First-principles data

CsErCdTe3 (space group Cmcm)
functional: r²SCAN+rVV10
rms displacement along one axis at 0 K (Cs): 0.051 Å
rms displacement along one axis at 0 K (Er): 0.039 Å
rms displacement along one axis at 0 K (Cd): 0.046 Å
rms displacement along one axis at 0 K (Te): 0.041 Å